Calculations on the reaction BCl₂(NH₂)(g) + e⁻ → BCl₂⁻(g) + NH₂(g) with r2SCAN-D4//ωB97X-D3(BJ) (remark: not checked against measurements) yield a 0 K thermochemical threshold energy of 4.36 eV.
Calculations on the gas-phase dissociative electron attachment e⁻ + Ga(iPr)3 → Ga(iPr)2 + iPr⁻ with r2SCAN-D4//ωB97X-D3(BJ) (remark: not checked against measurements) yield a 0 K thermochemical threshold energy of 2.88 eV.
With B2GP-PLYP-D3(BJ)//ωB97X-D3(BJ), we obtain for the gas-phase EI fragmentation MgClI + e⁻ → [MgCl]⁺ + I + 2e⁻ (remark: not checked against measurements) a 0 K thermochemical threshold energy of 11.11 eV.
Calculations on the gas-phase EI fragmentation pathway SeI₃ + e⁻ → SeI₂ + I⁺ + 2e⁻ with ωB97M-V//ωB97X-D3(BJ) (remark: not checked against measurements) yield a 0 K thermochemical threshold energy of 10.48 eV.
With B2GP-PLYP-D3(BJ)//ωB97X-D3(BJ), we obtain for the gas-phase EI fragmentation TeO₂(OH) + e⁻ → [TeO(OH)]⁺ + O + 2e⁻ (remark: not checked against measurements) a 0 K thermochemical threshold energy of 11.00 eV.
With PBE0-D3(BJ)//ωB97X-D3(BJ), we obtain for the gas-phase dissociative electron attachment e⁻ + SnH3(CF3) → SnH3 + CF3⁻ (remark: not checked against measurements) a 0 K thermochemical threshold energy of 1.19 eV.
With CCSD(T)//ωB97X-D3(BJ), we obtain for the gas-phase ion-pair dissociation e⁻ + CuCl(PH₃) → Cu(PH₃)⁺ + Cl⁻ + e⁻ (remark: not checked against measurements) a 0 K thermochemical threshold energy of 7.38 eV.
With ωB97M-V//ωB97X-D3(BJ), we obtain for the dissociative attachment process e + RuO₂I₂ → I⁻ + RuO₂I in the gas phase (remark: not checked against measurements) a 0 K thermochemical threshold energy of -1.51 eV.
Calculations on gas-phase Rh(N₂)⁺ production via e⁻ + Rh(CO)(N₂) → Rh(N₂)⁺ + CO + 2e⁻ with ωB97M-V//ωB97X-D3(BJ) (remark: not checked against measurements; unsure, as CCSD(T) disagrees) yield a 0 K thermochemical threshold energy of 9.10 eV.
Calculations on the gas-phase ion-pair formation e⁻ + MnOCl → MnCl⁺ + O⁻ + e⁻ with r2SCAN-D4//ωB97X-D3(BJ) (remark: not checked against measurements) yield a 0 K thermochemical threshold energy of 10.70 eV.
With ωB97M-V//ωB97X-D3(BJ), we obtain for the gas-phase dissociative electron attachment e⁻ + VCl3(NMe2) → VCl3 + NMe2⁻ (remark: not checked against measurements) a 0 K thermochemical threshold energy of 2.08 eV.
Calculations on the gas-phase ion-pair formation e⁻ + NbCl5(CO) → NbCl4(CO)⁺ + Cl⁻ + e⁻ with PBE0-D3(BJ)//ωB97X-D3(BJ) (remark: not checked against measurements) yield a 0 K thermochemical threshold energy of 7.10 eV.
Calculations on the gas-phase ion-pair formation e⁻ + Ga(NH2)3 → Ga(NH2)2⁺ + NH2⁻ + e⁻ with PBE0-D3(BJ)//ωB97X-D3(BJ) (remark: not checked against measurements) yield a 0 K thermochemical threshold energy of 9.76 eV.
With r2SCAN-D4//ωB97X-D3(BJ), we obtain for the gas-phase dissociative ionization e⁻ + Al(CH2SiMe3)Cl2 → AlCl2⁺ + CH2SiMe3 + 2 e⁻ (remark: not checked against measurements) a 0 K thermochemical threshold energy of 11.34 eV.
With ωB97M-V//ωB97X-D3(BJ), we obtain for the gas-phase EI fragmentation CoH(CO)₃ + e⁻ → [Co(CO)₃]⁺ + H + 2e⁻ (remark: not checked against measurements; unsure, as CCSD(T) disagrees) a 0 K thermochemical threshold energy of 9.08 eV.
Calculations on the gas-phase ion-pair formation e⁻ + AuCl(CNMe) → Au(CNMe)⁺ + Cl⁻ + e⁻ (CNMe: methyl isocyanide) with ωB97M-V//ωB97X-D3(BJ) (remark: not checked against measurements) yield a 0 K thermochemical threshold energy of 7.39 eV.